Relaxed structures from a DFT study of these cases:
- tricarbonyl(trimethylenemethane)ruthenium adsorbed on a full inhibitor layer of iodoethane (bound by EtI → C2H5* + I*; 1.7 per nm²) on bare TiN(100)
- the reaction Ru(tmm)(CO)3 → Ru(tmm)(CO)2* + CO* (Ru(tmm)(CO)3 = tricarbonyl(trimethylenemethane)ruthenium) at a full inhibitor layer of iodoethane (bound by EtI → C2H5* + I*; 1.7 per nm²) on bare TiN(100)
- tricarbonyl(trimethylenemethane)ruthenium adsorbed on a full inhibitor layer of iodoethane (bound by EtI → C2H5* + I*; 1.7 per nm²), less one molecule per cell, on bare TiN(100)
- the reaction Ru(tmm)(CO)3 → Ru(tmm)(CO)2* + CO* (Ru(tmm)(CO)3 = tricarbonyl(trimethylenemethane)ruthenium) at a full inhibitor layer of iodoethane (bound by EtI → C2H5* + I*; 1.7 per nm²), less one molecule per cell, on bare TiN(100)

They can include metastable forms and reference structures, such as a clean host or a free molecule. Learned potentials proposed many of the starting structures, and made any amorphous part.

A slab (C13H21I3N80O3RuTi80), relaxed in r2SCAN+rVV10 with the first 80 atoms held:
201
Lattice="13.3585 0 0 0 13.3585 0 0 0 25" pbc="T T F"
N 0 0 6
N 6.679 0 6
Ti 4.676 0.668 6
Ti 11.355 0.668 6
N 2.672 1.336 6
N 9.351 1.336 6
Ti 0.668 2.004 6
Ti 7.347 2.004 6
N 5.343 2.672 6
N 12.023 2.672 6
Ti 3.34 3.34 6
Ti 10.019 3.34 6
N 1.336 4.008 6
N 8.015 4.008 6
Ti 6.011 4.676 6
Ti 12.691 4.676 6
N 4.008 5.343 6
N 10.687 5.343 6
Ti 2.004 6.011 6
Ti 8.683 6.011 6
N 0 6.679 6
N 6.679 6.679 6
Ti 4.676 7.347 6
Ti 11.355 7.347 6
N 2.672 8.015 6
N 9.351 8.015 6
Ti 0.668 8.683 6
Ti 7.347 8.683 6
N 5.343 9.351 6
N 12.023 9.351 6
Ti 3.34 10.019 6
Ti 10.019 10.019 6
N 1.336 10.687 6
N 8.015 10.687 6
Ti 6.011 11.355 6
Ti 12.691 11.355 6
N 4.008 12.023 6
N 10.687 12.023 6
Ti 2.004 12.691 6
Ti 8.683 12.691 6
Ti 0 0 8.112
Ti 6.679 0 8.112
N 4.676 0.668 8.112
N 11.355 0.668 8.112
Ti 2.672 1.336 8.112
Ti 9.351 1.336 8.112
N 0.668 2.004 8.112
N 7.347 2.004 8.112
Ti 5.343 2.672 8.112
Ti 12.023 2.672 8.112
N 3.34 3.34 8.112
N 10.019 3.34 8.112
Ti 1.336 4.008 8.112
Ti 8.015 4.008 8.112
N 6.011 4.676 8.112
N 12.691 4.676 8.112
Ti 4.008 5.343 8.112
Ti 10.687 5.343 8.112
N 2.004 6.011 8.112
N 8.683 6.011 8.112
Ti 0 6.679 8.112
Ti 6.679 6.679 8.112
N 4.676 7.347 8.112
N 11.355 7.347 8.112
Ti 2.672 8.015 8.112
Ti 9.351 8.015 8.112
N 0.668 8.683 8.112
N 7.347 8.683 8.112
Ti 5.343 9.351 8.112
Ti 12.023 9.351 8.112
N 3.34 10.019 8.112
N 10.019 10.019 8.112
Ti 1.336 10.687 8.112
Ti 8.015 10.687 8.112
N 6.011 11.355 8.112
N 12.691 11.355 8.112
Ti 4.008 12.023 8.112
Ti 10.687 12.023 8.112
N 2.004 12.691 8.112
N 8.683 12.691 8.112
N 0.006 0.005 10.241
N 6.686 0.003 10.239
Ti 4.673 0.656 10.223
Ti 11.339 0.655 10.235
N 2.673 1.339 10.245
Ti 0.68 2.035 10.216
Ti 7.353 2.005 10.224
N 12.025 2.669 10.241
Ti 10.031 3.373 10.245
N 1.336 4.012 10.248
Ti 12.702 4.679 10.231
N 4.009 5.343 10.229
N 10.692 5.345 10.24
Ti 8.688 5.994 10.228
N 0.004 6.68 10.243
Ti 11.337 7.317 10.218
N 2.669 8.009 10.245
N 9.348 8.018 10.239
Ti 0.702 8.667 10.225
Ti 7.333 8.657 10.212
N 12.028 9.34 10.243
Ti 3.342 10.004 10.229
Ti 10.026 10.042 10.215
N 1.333 10.681 10.241
N 8.007 10.686 10.242
Ti 5.988 11.374 10.231
Ti 12.676 11.357 10.209
Ti 2.027 12.67 10.222
Ti 8.703 12.695 10.232
N 9.352 1.348 10.262
N 5.343 2.677 10.259
Ti 3.333 3.371 10.253
N 8.008 4.005 10.262
Ti 6.004 4.707 10.273
Ti 2.02 5.997 10.263
N 6.672 6.681 10.275
Ti 4.638 7.33 10.255
N 5.342 9.347 10.25
N 4.005 12.014 10.264
N 10.689 12.024 10.256
Ti 2.669 1.319 12.244
Ti 12.045 2.681 12.247
Ti 9.337 8.013 12.236
Ti 12.004 9.372 12.237
Ti 1.335 10.68 12.25
Ti 8.03 10.688 12.236
Ti 13.344 13.345 12.231
N 4.672 0.663 12.305
Ti 9.398 1.309 12.289
N 0.674 1.983 12.314
Ti 5.332 2.667 12.278
Ti 8.018 4.054 12.295
N 12.692 4.679 12.326
N 8.692 6.017 12.341
Ti 13.353 6.68 12.251
N 4.662 7.374 12.345
N 11.351 7.369 12.313
N 0.648 8.68 12.313
N 7.357 8.717 12.275
Ti 5.35 9.36 12.261
N 3.333 10.01 12.323
N 10.008 10.001 12.313
N 12.716 11.344 12.292
N 1.982 12.69 12.316
N 8.694 12.684 12.338
Ti 6.665 13.323 12.264
N 11.368 0.677 12.371
N 7.352 1.996 12.363
N 3.334 3.314 12.371
N 10.036 3.357 12.354
N 6.028 4.676 12.378
Ti 4.011 5.343 12.353
N 1.976 6.014 12.366
Ti 6.681 6.708 12.41
N 6.019 11.347 12.359
Ti 4.001 12.032 12.435
Ti 10.697 12.01 12.402
Ti 1.349 3.979 12.535
Ti 10.696 5.366 12.514
Ti 2.66 8.026 12.559
Ru 7.185 1.792 14.512
H 10.111 2.265 14.489
H 12.313 3.184 14.522
H 8.727 4.322 14.53
C 3.948 5.339 14.543
C 10.888 5.639 14.646
H 13.002 6.265 14.57
H 1.536 10.289 14.611
C 1.081 3.717 14.654
C 2.415 8.27 14.663
C 7.115 13.255 14.835
H 0.031 1.827 14.939
C 5.367 2.175 14.929
H 9.953 6.086 15.009
H 11.85 7.563 14.959
H 3.426 8.515 15.019
H 0.383 8.991 14.974
C 9.377 1.774 15.123
C 13.228 2.898 15.078
H 1.989 3.258 15.059
C 8.001 3.783 15.139
H 10.949 4.644 15.102
H 1.032 4.727 15.078
C 12.059 6.501 15.103
H 2.153 7.3 15.101
I 6.851 7.336 15.146
C 1.413 9.317 15.125
I 11.028 11.607 15.15
I 3.799 12.17 15.172
O 7.311 12.243 15.343
O 4.383 2.389 15.487
H 9.7 0.844 15.577
H 7.267 4.424 15.61
O 3.832 5.302 15.667
C 8.5 2.643 15.856
H 12.946 3.042 16.128
H 12.315 6.367 16.16
H 1.525 9.581 16.182
C 7.555 1.995 16.696
H 7.819 1.057 17.167
H 6.798 2.588 17.193

A slab (C6H15I3N80Ti80), relaxed in r2SCAN+rVV10 with the first 80 atoms held:
184
Lattice="13.3585 0 0 0 13.3585 0 0 0 25" pbc="T T F"
N 0 0 6
N 6.679 0 6
Ti 4.676 0.668 6
Ti 11.355 0.668 6
N 2.672 1.336 6
N 9.351 1.336 6
Ti 0.668 2.004 6
Ti 7.347 2.004 6
N 5.343 2.672 6
N 12.023 2.672 6
Ti 3.34 3.34 6
Ti 10.019 3.34 6
N 1.336 4.008 6
N 8.015 4.008 6
Ti 6.011 4.676 6
Ti 12.691 4.676 6
N 4.008 5.343 6
N 10.687 5.343 6
Ti 2.004 6.011 6
Ti 8.683 6.011 6
N 0 6.679 6
N 6.679 6.679 6
Ti 4.676 7.347 6
Ti 11.355 7.347 6
N 2.672 8.015 6
N 9.351 8.015 6
Ti 0.668 8.683 6
Ti 7.347 8.683 6
N 5.343 9.351 6
N 12.023 9.351 6
Ti 3.34 10.019 6
Ti 10.019 10.019 6
N 1.336 10.687 6
N 8.015 10.687 6
Ti 6.011 11.355 6
Ti 12.691 11.355 6
N 4.008 12.023 6
N 10.687 12.023 6
Ti 2.004 12.691 6
Ti 8.683 12.691 6
Ti 0 0 8.112
Ti 6.679 0 8.112
N 4.676 0.668 8.112
N 11.355 0.668 8.112
Ti 2.672 1.336 8.112
Ti 9.351 1.336 8.112
N 0.668 2.004 8.112
N 7.347 2.004 8.112
Ti 5.343 2.672 8.112
Ti 12.023 2.672 8.112
N 3.34 3.34 8.112
N 10.019 3.34 8.112
Ti 1.336 4.008 8.112
Ti 8.015 4.008 8.112
N 6.011 4.676 8.112
N 12.691 4.676 8.112
Ti 4.008 5.343 8.112
Ti 10.687 5.343 8.112
N 2.004 6.011 8.112
N 8.683 6.011 8.112
Ti 0 6.679 8.112
Ti 6.679 6.679 8.112
N 4.676 7.347 8.112
N 11.355 7.347 8.112
Ti 2.672 8.015 8.112
Ti 9.351 8.015 8.112
N 0.668 8.683 8.112
N 7.347 8.683 8.112
Ti 5.343 9.351 8.112
Ti 12.023 9.351 8.112
N 3.34 10.019 8.112
N 10.019 10.019 8.112
Ti 1.336 10.687 8.112
Ti 8.015 10.687 8.112
N 6.011 11.355 8.112
N 12.691 11.355 8.112
Ti 4.008 12.023 8.112
Ti 10.687 12.023 8.112
N 2.004 12.691 8.112
N 8.683 12.691 8.112
N 0.006 0.005 10.249
N 6.685 -0.001 10.246
Ti 11.342 0.649 10.229
Ti 4.668 0.652 10.211
N 2.67 1.335 10.243
Ti 0.676 2.036 10.224
Ti 7.353 1.999 10.232
N 5.341 2.678 10.245
N 12.022 2.668 10.248
Ti 3.312 3.351 10.226
Ti 10.036 3.377 10.234
N 1.334 4.013 10.246
N 8.016 4.004 10.248
Ti 6.024 4.711 10.224
Ti 12.703 4.675 10.237
N 10.693 5.342 10.241
Ti 1.998 6.004 10.242
Ti 8.691 6.001 10.224
N 0 6.68 10.246
Ti 11.341 7.308 10.225
Ti 4.646 7.355 10.23
N 2.67 8.011 10.241
N 9.351 8.019 10.243
Ti 7.337 8.649 10.227
Ti 0.705 8.67 10.228
N 12.028 9.339 10.247
N 5.344 9.351 10.249
Ti 3.338 10.009 10.231
Ti 10.027 10.044 10.219
N 1.332 10.685 10.247
N 8.007 10.681 10.245
Ti 5.989 11.365 10.226
Ti 12.673 11.36 10.22
Ti 2.026 12.675 10.235
Ti 8.705 12.685 10.225
N 9.354 1.347 10.252
N 4.007 5.344 10.25
N 6.674 6.682 10.267
N 4.006 12.015 10.263
N 10.689 12.024 10.256
Ti 2.676 1.324 12.242
Ti 5.353 2.67 12.227
Ti 8.011 4.011 12.25
Ti 9.34 8.012 12.237
Ti 12.009 9.369 12.235
Ti 8.028 10.691 12.239
Ti 13.349 13.344 12.241
N 4.682 0.689 12.303
N 11.362 0.684 12.336
Ti 9.35 1.323 12.252
N 0.672 1.988 12.324
Ti 12.03 2.676 12.256
N 6.006 4.659 12.332
N 12.691 4.675 12.337
Ti 4.015 5.345 12.251
N 8.691 6.008 12.32
Ti 13.351 6.678 12.255
N 4.657 7.352 12.334
N 11.351 7.363 12.322
N 0.653 8.676 12.328
N 7.351 8.697 12.34
Ti 5.348 9.354 12.253
N 3.342 10.017 12.327
N 10.014 10.004 12.332
Ti 1.342 10.682 12.26
N 6.03 11.347 12.322
N 12.706 11.344 12.326
N 8.67 12.694 12.339
Ti 6.668 13.355 12.25
N 7.346 2.004 12.385
N 3.35 3.336 12.364
N 10.02 3.341 12.381
N 2.003 6.007 12.37
Ti 6.677 6.683 12.427
Ti 4.015 12.034 12.42
Ti 10.691 12.022 12.416
N 1.994 12.692 12.353
Ti 1.354 3.984 12.543
Ti 10.677 5.352 12.54
Ti 2.668 8.019 12.556
H 12.418 3.163 14.615
H 12.949 6.233 14.626
H 1.762 10.35 14.632
C 1.175 3.754 14.662
C 10.843 5.597 14.652
C 2.53 8.295 14.656
H 0.181 1.848 15.019
H 2.113 3.336 15.047
H 9.888 6.006 15.007
H 11.791 7.521 15.017
H 3.56 8.513 14.97
H 0.536 9.11 15.002
C 13.357 2.917 15.147
H 10.907 4.583 15.063
H 1.115 4.776 15.056
C 11.998 6.456 15.149
H 2.27 7.328 15.108
C 1.584 9.383 15.142
I 6.651 6.642 15.166
I 10.768 12.012 15.165
I 4.256 12.267 15.155
H 13.114 3.075 16.204
H 12.232 6.303 16.208
H 1.72 9.629 16.201

A slab (C11H16I2N80O3RuTi80), relaxed in r2SCAN+rVV10 with the first 80 atoms held:
193
Lattice="13.3585 0 0 0 13.3585 0 0 0 25" pbc="T T F"
N 0 0 6
N 6.679 0 6
Ti 4.676 0.668 6
Ti 11.355 0.668 6
N 2.672 1.336 6
N 9.351 1.336 6
Ti 0.668 2.004 6
Ti 7.347 2.004 6
N 5.343 2.672 6
N 12.023 2.672 6
Ti 3.34 3.34 6
Ti 10.019 3.34 6
N 1.336 4.008 6
N 8.015 4.008 6
Ti 6.011 4.676 6
Ti 12.691 4.676 6
N 4.008 5.343 6
N 10.687 5.343 6
Ti 2.004 6.011 6
Ti 8.683 6.011 6
N 0 6.679 6
N 6.679 6.679 6
Ti 4.676 7.347 6
Ti 11.355 7.347 6
N 2.672 8.015 6
N 9.351 8.015 6
Ti 0.668 8.683 6
Ti 7.347 8.683 6
N 5.343 9.351 6
N 12.023 9.351 6
Ti 3.34 10.019 6
Ti 10.019 10.019 6
N 1.336 10.687 6
N 8.015 10.687 6
Ti 6.011 11.355 6
Ti 12.691 11.355 6
N 4.008 12.023 6
N 10.687 12.023 6
Ti 2.004 12.691 6
Ti 8.683 12.691 6
Ti 0 0 8.112
Ti 6.679 0 8.112
N 4.676 0.668 8.112
N 11.355 0.668 8.112
Ti 2.672 1.336 8.112
Ti 9.351 1.336 8.112
N 0.668 2.004 8.112
N 7.347 2.004 8.112
Ti 5.343 2.672 8.112
Ti 12.023 2.672 8.112
N 3.34 3.34 8.112
N 10.019 3.34 8.112
Ti 1.336 4.008 8.112
Ti 8.015 4.008 8.112
N 6.011 4.676 8.112
N 12.691 4.676 8.112
Ti 4.008 5.343 8.112
Ti 10.687 5.343 8.112
N 2.004 6.011 8.112
N 8.683 6.011 8.112
Ti 0 6.679 8.112
Ti 6.679 6.679 8.112
N 4.676 7.347 8.112
N 11.355 7.347 8.112
Ti 2.672 8.015 8.112
Ti 9.351 8.015 8.112
N 0.668 8.683 8.112
N 7.347 8.683 8.112
Ti 5.343 9.351 8.112
Ti 12.023 9.351 8.112
N 3.34 10.019 8.112
N 10.019 10.019 8.112
Ti 1.336 10.687 8.112
Ti 8.015 10.687 8.112
N 6.011 11.355 8.112
N 12.691 11.355 8.112
Ti 4.008 12.023 8.112
Ti 10.687 12.023 8.112
N 2.004 12.691 8.112
N 8.683 12.691 8.112
N 0.003 0.01 10.246
N 6.68 0 10.244
Ti 4.666 0.644 10.219
Ti 11.345 0.668 10.244
N 2.671 1.337 10.246
N 9.354 1.347 10.246
Ti 0.676 2.03 10.236
Ti 7.359 2.002 10.23
N 5.34 2.672 10.245
N 12.023 2.671 10.248
Ti 3.314 3.35 10.227
Ti 10.034 3.374 10.231
N 1.33 4.004 10.246
N 8.016 4.009 10.243
Ti 6.017 4.701 10.218
Ti 12.697 4.671 10.232
N 4.007 5.343 10.243
N 10.689 5.342 10.239
Ti 1.995 5.97 10.225
Ti 8.687 6.009 10.228
N 0.002 6.677 10.24
Ti 4.685 7.342 10.222
Ti 11.34 7.305 10.217
N 2.673 8.011 10.244
N 9.351 8.015 10.246
Ti 0.67 8.683 10.221
Ti 7.345 8.664 10.237
N 5.346 9.35 10.249
N 12.021 9.343 10.241
Ti 3.352 10.044 10.222
Ti 10.018 10.023 10.229
N 1.336 10.686 10.24
N 8.012 10.681 10.244
Ti 6.007 11.356 10.231
Ti 12.689 11.366 10.224
N 10.686 12.024 10.238
Ti 2.011 12.686 10.225
Ti 8.686 12.689 10.24
N 6.682 6.681 10.263
N 4.009 12.022 10.258
Ti 2.675 1.33 12.247
Ti 5.351 2.666 12.226
Ti 8.007 4.022 12.241
Ti 4.016 5.345 12.248
Ti 0 6.677 12.231
Ti 2.669 8.021 12.227
Ti 12.032 9.355 12.224
Ti 1.346 10.686 12.236
Ti 6.669 13.354 12.242
N 4.681 0.683 12.33
Ti 9.337 1.346 12.269
Ti 12.031 2.673 12.253
N 6.004 4.655 12.317
N 12.684 4.682 12.334
N 8.685 6.011 12.323
N 4.657 7.355 12.323
N 11.368 7.354 12.328
Ti 9.353 8.007 12.251
Ti 5.344 9.35 12.254
N 3.335 10.004 12.345
Ti 8.018 10.676 12.27
N 6.021 11.351 12.34
Ti 10.685 12.024 12.251
N 1.994 12.691 12.33
Ti 0.001 13.341 12.264
N 11.355 0.675 12.375
N 0.672 1.996 12.355
N 7.337 2.01 12.375
N 3.346 3.336 12.374
N 10.021 3.351 12.364
N 2.009 6.017 12.365
Ti 6.664 6.688 12.406
N 0.669 8.679 12.385
N 7.35 8.686 12.357
N 10.033 10.009 12.359
N 12.691 11.341 12.351
Ti 4.007 12.021 12.399
N 8.678 12.697 12.375
Ti 1.349 4.001 12.532
Ti 10.683 5.347 12.533
H 12.477 3.069 14.719
C 1.091 4.031 14.67
C 10.563 5.602 14.663
H 9.409 7.465 14.702
O 8.331 10.642 14.697
O 13.161 12.946 14.719
O 9.289 1.562 14.77
H 0.786 5.059 14.913
H 9.746 4.939 14.981
H 11.155 7.674 15
H 2.074 3.89 15.139
H 11.483 5.203 15.11
C 9.217 11.265 15.095
C 12.119 12.639 15.11
H 0.465 2.017 15.185
C 0.091 3.039 15.249
I 6.422 6.506 15.184
C 10.3 7.013 15.176
I 3.999 12.12 15.201
C 9.722 0.629 15.291
Ru 10.45 12.402 16.027
H 10.07 7.044 16.249
H 13.201 3.237 16.3
H 10.554 9.93 17.477
H 12.225 10.7 17.504
C 11.15 10.834 17.496
H 8.542 11.333 17.861
C 9.192 12.2 17.867
H 12.457 13.13 17.918
C 11.377 13.205 17.899
C 10.596 12.018 18.069
H 10.958 0.796 18.205
H 8.736 13.135 18.167

A slab (C11H16I2N80O3RuTi80), relaxed in r2SCAN+rVV10 with the first 80 atoms held:
193
Lattice="13.3585 0 0 0 13.3585 0 0 0 25" pbc="T T F"
N 0 0 6
N 6.679 0 6
Ti 4.676 0.668 6
Ti 11.355 0.668 6
N 2.672 1.336 6
N 9.351 1.336 6
Ti 0.668 2.004 6
Ti 7.347 2.004 6
N 5.343 2.672 6
N 12.023 2.672 6
Ti 3.34 3.34 6
Ti 10.019 3.34 6
N 1.336 4.008 6
N 8.015 4.008 6
Ti 6.011 4.676 6
Ti 12.691 4.676 6
N 4.008 5.343 6
N 10.687 5.343 6
Ti 2.004 6.011 6
Ti 8.683 6.011 6
N 0 6.679 6
N 6.679 6.679 6
Ti 4.676 7.347 6
Ti 11.355 7.347 6
N 2.672 8.015 6
N 9.351 8.015 6
Ti 0.668 8.683 6
Ti 7.347 8.683 6
N 5.343 9.351 6
N 12.023 9.351 6
Ti 3.34 10.019 6
Ti 10.019 10.019 6
N 1.336 10.687 6
N 8.015 10.687 6
Ti 6.011 11.355 6
Ti 12.691 11.355 6
N 4.008 12.023 6
N 10.687 12.023 6
Ti 2.004 12.691 6
Ti 8.683 12.691 6
Ti 0 0 8.112
Ti 6.679 0 8.112
N 4.676 0.668 8.112
N 11.355 0.668 8.112
Ti 2.672 1.336 8.112
Ti 9.351 1.336 8.112
N 0.668 2.004 8.112
N 7.347 2.004 8.112
Ti 5.343 2.672 8.112
Ti 12.023 2.672 8.112
N 3.34 3.34 8.112
N 10.019 3.34 8.112
Ti 1.336 4.008 8.112
Ti 8.015 4.008 8.112
N 6.011 4.676 8.112
N 12.691 4.676 8.112
Ti 4.008 5.343 8.112
Ti 10.687 5.343 8.112
N 2.004 6.011 8.112
N 8.683 6.011 8.112
Ti 0 6.679 8.112
Ti 6.679 6.679 8.112
N 4.676 7.347 8.112
N 11.355 7.347 8.112
Ti 2.672 8.015 8.112
Ti 9.351 8.015 8.112
N 0.668 8.683 8.112
N 7.347 8.683 8.112
Ti 5.343 9.351 8.112
Ti 12.023 9.351 8.112
N 3.34 10.019 8.112
N 10.019 10.019 8.112
Ti 1.336 10.687 8.112
Ti 8.015 10.687 8.112
N 6.011 11.355 8.112
N 12.691 11.355 8.112
Ti 4.008 12.023 8.112
Ti 10.687 12.023 8.112
N 2.004 12.691 8.112
N 8.683 12.691 8.112
N 0.002 0.009 10.245
N 6.678 0.001 10.244
Ti 4.663 0.647 10.225
Ti 11.335 0.671 10.231
N 2.672 1.337 10.246
N 9.352 1.346 10.244
Ti 0.683 2.037 10.223
Ti 7.364 1.999 10.232
N 5.342 2.672 10.245
N 12.023 2.673 10.243
Ti 3.315 3.348 10.222
Ti 10.027 3.373 10.227
N 1.332 4.006 10.244
N 8.014 4.008 10.246
Ti 6.019 4.701 10.221
Ti 12.697 4.679 10.232
N 4.006 5.344 10.244
N 10.691 5.342 10.241
Ti 1.987 5.976 10.23
Ti 8.688 6.008 10.228
N 0 6.679 10.246
Ti 4.685 7.343 10.224
Ti 11.346 7.309 10.224
N 2.672 8.011 10.247
N 9.351 8.015 10.245
Ti 0.666 8.68 10.227
Ti 7.338 8.663 10.226
N 12.019 9.342 10.243
N 5.341 9.351 10.247
Ti 3.345 10.043 10.225
Ti 10.016 10.023 10.229
N 1.336 10.687 10.244
N 8.009 10.681 10.239
Ti 6.003 11.358 10.226
Ti 12.692 11.355 10.22
N 10.686 12.023 10.239
Ti 2.021 12.687 10.227
Ti 8.682 12.69 10.235
N 6.682 6.68 10.263
N 4.009 12.023 10.261
Ti 5.352 2.669 12.225
Ti 12.025 2.673 12.232
Ti 8.011 4.02 12.245
Ti 4.012 5.348 12.242
Ti 2.668 8.022 12.232
Ti 9.346 8.01 12.24
Ti 12.027 9.358 12.233
Ti 1.34 10.691 12.245
Ti 10.686 12.023 12.233
Ti 6.668 13.357 12.242
Ti 13.352 13.351 12.228
N 4.679 0.687 12.338
Ti 2.673 1.332 12.26
Ti 9.345 1.341 12.279
N 0.657 1.993 12.338
N 3.353 3.342 12.335
N 6.004 4.662 12.334
N 12.7 4.668 12.331
N 8.699 6.008 12.33
Ti 13.356 6.676 12.257
N 4.659 7.352 12.343
N 11.352 7.359 12.339
N 7.347 8.688 12.326
Ti 5.339 9.35 12.251
N 3.331 10.005 12.347
Ti 8.012 10.676 12.268
N 6.02 11.349 12.318
N 11.361 0.668 12.381
N 7.337 2.01 12.377
N 10.02 3.348 12.357
N 2.005 6.014 12.375
Ti 6.665 6.689 12.404
N 0.665 8.683 12.386
N 10.025 10.015 12.378
N 12.689 11.356 12.38
Ti 4.01 12.02 12.398
N 1.989 12.695 12.352
N 8.68 12.69 12.376
Ti 1.348 3.999 12.521
Ti 10.681 5.345 12.524
H 13.046 6.075 14.645
O 7.95 10.57 14.607
O 9.382 1.424 14.654
H 1.916 1.575 14.658
C 1.433 3.716 14.656
C 10.956 5.416 14.652
H 3.308 2.64 14.941
H 0.388 3.631 14.988
H 11.116 4.376 14.969
H 11.87 7.359 15.01
C 2.239 2.516 15.138
H 1.823 4.637 15.11
H 10 5.73 15.092
C 12.09 6.298 15.157
I 6.71 6.643 15.194
I 4.184 12.035 15.204
C 8.515 11.247 15.35
C 9.418 0.533 15.391
O 12.263 11.42 16.013
H 2.144 2.317 16.212
H 12.317 6.159 16.22
C 11.202 11.789 16.218
Ru 9.404 12.402 16.552
H 6.74 12.29 17.54
H 7.326 0.67 17.618
C 7.563 12.975 17.699
H 8.23 10.46 18.285
H 9.595 1.18 18.442
C 9.02 11.19 18.408
C 9.786 0.116 18.493
C 8.676 12.574 18.498
H 9.924 10.843 18.891
H 10.705 13.176 18.98

A slab (C11H16I2N80O3RuTi80), relaxed in r2SCAN+rVV10 with the first 80 atoms held:
193
Lattice="13.3585 0 0 0 13.3585 0 0 0 25" pbc="T T F"
N 0 0 6
N 6.679 0 6
Ti 4.676 0.668 6
Ti 11.355 0.668 6
N 2.672 1.336 6
N 9.351 1.336 6
Ti 0.668 2.004 6
Ti 7.347 2.004 6
N 5.343 2.672 6
N 12.023 2.672 6
Ti 3.34 3.34 6
Ti 10.019 3.34 6
N 1.336 4.008 6
N 8.015 4.008 6
Ti 6.011 4.676 6
Ti 12.691 4.676 6
N 4.008 5.343 6
N 10.687 5.343 6
Ti 2.004 6.011 6
Ti 8.683 6.011 6
N 0 6.679 6
N 6.679 6.679 6
Ti 4.676 7.347 6
Ti 11.355 7.347 6
N 2.672 8.015 6
N 9.351 8.015 6
Ti 0.668 8.683 6
Ti 7.347 8.683 6
N 5.343 9.351 6
N 12.023 9.351 6
Ti 3.34 10.019 6
Ti 10.019 10.019 6
N 1.336 10.687 6
N 8.015 10.687 6
Ti 6.011 11.355 6
Ti 12.691 11.355 6
N 4.008 12.023 6
N 10.687 12.023 6
Ti 2.004 12.691 6
Ti 8.683 12.691 6
Ti 0 0 8.112
Ti 6.679 0 8.112
N 4.676 0.668 8.112
N 11.355 0.668 8.112
Ti 2.672 1.336 8.112
Ti 9.351 1.336 8.112
N 0.668 2.004 8.112
N 7.347 2.004 8.112
Ti 5.343 2.672 8.112
Ti 12.023 2.672 8.112
N 3.34 3.34 8.112
N 10.019 3.34 8.112
Ti 1.336 4.008 8.112
Ti 8.015 4.008 8.112
N 6.011 4.676 8.112
N 12.691 4.676 8.112
Ti 4.008 5.343 8.112
Ti 10.687 5.343 8.112
N 2.004 6.011 8.112
N 8.683 6.011 8.112
Ti 0 6.679 8.112
Ti 6.679 6.679 8.112
N 4.676 7.347 8.112
N 11.355 7.347 8.112
Ti 2.672 8.015 8.112
Ti 9.351 8.015 8.112
N 0.668 8.683 8.112
N 7.347 8.683 8.112
Ti 5.343 9.351 8.112
Ti 12.023 9.351 8.112
N 3.34 10.019 8.112
N 10.019 10.019 8.112
Ti 1.336 10.687 8.112
Ti 8.015 10.687 8.112
N 6.011 11.355 8.112
N 12.691 11.355 8.112
Ti 4.008 12.023 8.112
Ti 10.687 12.023 8.112
N 2.004 12.691 8.112
N 8.683 12.691 8.112
N 0.002 0.007 10.248
N 6.677 0 10.237
Ti 4.662 0.646 10.212
Ti 11.34 0.666 10.235
N 2.668 1.338 10.242
N 9.351 1.344 10.246
Ti 0.676 2.045 10.225
Ti 7.359 2.003 10.23
N 5.34 2.673 10.242
N 12.021 2.672 10.246
Ti 3.317 3.35 10.223
Ti 10.031 3.37 10.223
N 1.332 4.007 10.242
N 8.015 4.011 10.246
Ti 6.014 4.701 10.219
Ti 12.688 4.674 10.228
N 4.007 5.343 10.243
N 10.69 5.345 10.237
Ti 1.994 5.969 10.219
Ti 8.692 6.014 10.236
N -0.001 6.679 10.241
Ti 4.693 7.336 10.221
N 2.671 8.012 10.241
Ti 0.638 8.694 10.242
Ti 7.348 8.668 10.234
N 5.344 9.348 10.243
N 12.016 9.347 10.242
Ti 3.35 10.044 10.216
N 1.334 10.687 10.245
Ti 12.679 11.336 10.238
Ti 6.002 11.355 10.229
N 10.686 12.02 10.241
Ti 2.018 12.686 10.214
Ti 8.685 12.678 10.211
N 6.687 6.68 10.265
Ti 11.345 7.341 10.255
N 9.353 8.021 10.258
Ti 10.042 10.019 10.266
N 8.018 10.679 10.26
N 4.009 12.023 10.255
Ti 0.004 0 12.232
Ti 6.657 0.006 12.23
Ti 2.675 1.327 12.242
Ti 5.354 2.667 12.224
Ti 8.01 4.015 12.246
Ti 0.008 6.658 12.233
Ti 2.673 8.02 12.218
Ti 5.331 9.347 12.242
Ti 1.355 10.704 12.244
N 4.677 0.687 12.321
Ti 9.333 1.335 12.267
Ti 12.016 2.667 12.258
N 3.348 3.329 12.335
N 10.007 3.331 12.334
N 6.001 4.655 12.322
N 12.704 4.672 12.326
Ti 4.007 5.344 12.257
N 2.004 6.02 12.334
N 8.695 6.004 12.342
N 4.659 7.35 12.337
Ti 9.345 7.999 12.266
N 0.714 8.672 12.346
N 7.344 8.681 12.338
N 3.339 10.007 12.341
Ti 7.996 10.688 12.306
Ti 10.71 12.064 12.27
N 1.99 12.7 12.323
N 8.645 12.707 12.259
N 11.361 0.678 12.375
N 0.669 2 12.374
N 7.338 2.005 12.386
Ti 6.659 6.679 12.409
N 11.34 7.31 12.354
Ti 12.07 9.329 12.372
N 6.016 11.352 12.351
N 12.711 11.378 12.358
Ti 4.015 12.021 12.4
Ti 1.349 3.997 12.528
Ti 10.682 5.34 12.531
N 10.008 10.044 12.513
C 12.489 8.691 14.399
H 7.27 9.601 14.527
H 12.134 3.328 14.621
C 9.691 12.776 14.627
C 1.58 4.157 14.657
C 10.848 5.105 14.655
H 3.124 5.707 14.721
O 9.416 0.542 14.783
Ru 9.957 10.931 14.772
H 3.748 4.052 14.885
H 10.428 2.997 15.007
H 0.753 4.792 15.005
H 11.585 5.843 14.995
H 1.406 3.162 15.09
C 11.237 3.715 15.144
C 2.913 4.712 15.144
H 9.885 5.404 15.091
H 9.164 8.128 15.099
C 7.731 10.406 15.094
I 6.603 6.508 15.184
C 11.766 11.199 15.249
I 3.955 12.15 15.181
O 12.872 8.166 15.338
H 7.082 11.245 15.326
O 12.805 11.472 15.656
C 9.539 8.913 15.751
C 8.665 9.977 16.096
H 11.518 3.689 16.204
H 2.965 4.853 16.23
H 10.315 8.616 16.447
C 9.278 11.031 16.848
H 8.697 11.916 17.072
H 10.056 10.781 17.559
